{"formula": "NbTiGe", "sg": "I4/mmm", "xc": "PBEsol", "near-Fermi-level density of states (DOS, window half-width ≈ 0.2 eV) [states/eV per atom]": 0.645, "arithmetic mean of the Voigt and Reuss shear moduli [GPa]": 79.56, "modulus of elasticity (Hill average) [GPa]": 206.3, "elastic stiffness coefficient c11 [GPa]": 233.4, "elastic stiffness coefficient c12 [GPa]": 151.9, "elastic stiffness coefficient c13 [GPa]": 108.4}
{"formula": "Sc2Ru3Ir", "sg": "No. 166", "xc": "r2SCAN", "near-Fermi-level density of states (DOS, window half-width ≈ 0.2 eV) [states/eV per atom]": 0.829, "arithmetic mean of the Voigt and Reuss shear moduli [GPa]": 63.00, "modulus of elasticity (Hill average) [GPa]": 172.0, "elastic stiffness coefficient c11 [GPa]": 304.0, "elastic stiffness coefficient c12 [GPa]": 179.6, "elastic stiffness coefficient c13 [GPa]": 159.7}